DFT results

When Li3Cd2NbO6 in Fddd is calculated with r2SCAN, the calculated electronic band gap is 3.37 eV. When the (11$\bar{2}$3) H$_4$K$_4$O$_3$ surface in R3m, #160 is calculated with r2SCAN (remark: perhaps lowered by a distortion), the γ$_{surf}$ is 0.23 J m-2. We ran r2SCAN on C$_5$N$_{18}$Na$_2$Th$_8$ in R$\bar{3}$m, #166 and found that its calculated electronic band gap is 2.19 eV. We ran r2SCAN on Cs$_3$S$_6$Se$_6$Ta$_8$Te$_4$ in P$\bar{6}$m2, #187 (remark: the magnetic order is undecided) and found that its largest atomic magnetic moment is 0.16 μB, its μ$_{0M}$ is 0.00 T, its abs((N_↑ − N_↓)/(N_↑ + N_↓)) at E$_F$ is 0.00 % and its energetic preference for ferromagnetism over the lowest-lying alternative ordering is -2 meV per magnetic atom. We ran r2SCAN+rVV10 on the (011) Sb$_4$Se$_5$Te surface in P2$_1$/c, #14 and found that its γ$_{surf}$ is 0.23 J m-2. We ran r2SCAN on the (0001) Au$_2$C$_3$V$_4$ surface in P$\bar{3}$m1, #164 (remark: on (0001), next to Au) and found that its ΔE‡_diss from H$_2$O(g) (r²SCAN) is 1.77 eV, its dissociation barrier of adsorbed H$_2$O (r2SCAN) is 2.01 eV and its r2SCAN TS energy for H$_2$O dissociation relative to the gas-phase molecule and clean surface is 1.77 eV. We ran r2SCAN on the neutral S vacancy (V$_{S}$) in Ca$_3$NaS$_3$Si in P$\bar{4}$2m, #111 and found that its vacancy-induced Δμ$_{tot}$ is 0.00 μB. When the (110) HfRe surface in Pm$\bar{3}$m, #221 is calculated with r2SCAN, the work function is 4.59 eV. When Na2Ge3P3 in C2/m is calculated with r2SCAN, the G is 21 GPa and the Young's modulus is 53 GPa. We ran PBEsol on Pt3Si in C2/m and found that its ΔE$_f$ is -0.55 eV atom⁻¹. Experimentally, Pt3Si (phase not stated) has a formation enthalpy of -211 kJ/mol (298 K). When C$_4$IrN$_4$Rh in I4/m, #87 is calculated with r2SCAN+rVV10, the net magnetization is 0.00 μB/atom. We ran r2SCAN on the (010) Cu$_2$NiS$_4$Si surface in Fmm2, #42 and found that its γ$_{surf}$ is 0.64 J m-2.